Computed values

Within r²SCAN+rVV10, the band of the bend of CH bonded to two C and Ru (mixed with the C-C stretch of CH bonded to two C and Ru; the 3rd highest in wavenumber of 5 such; 2 modes per cell) at the reacting site before the step O-Ru(C5H5)* + H2O → O-Ru(OH)* + CpH (earlier: RuCp2 binds at O-H and loses Cp as CpH) on α-cristobalite SiO2(101) with 4.9 single silanols per nm² (1.6 nm² cell) (remark: not checked against measurements) is found to have a surface-normal component of the infrared intensity per cell of 2.8 km/mol.